amorphous oxide of In and Zn in the atomic ratio 1:2, Zn atom (bonded to 4 O; 2.56 Å from the defect) at an O vacancy holding one H (charge +1; as H on metal; the missing O was bonded to 1 In and 3 Zn; nearest metals Zn at 1.9 Å, Zn at 2.0 Å, In at 2.3 Å, Zn at 2.6 Å and Zn at 3.4 Å) | DFT-r2SCAN (remark: not checked against measurements; a learned potential made the glass; without the cell's charged background, about 0.2 eV higher per unit of positive charge; with the core hole its sign may differ) | initial-state Zn 1s binding energy relative to the average for zinc in the defect-free film: 0.43 eV | Zn 1s binding energy shift in the initial-state approximation, relative to the same atom without the defect: 0.10 eV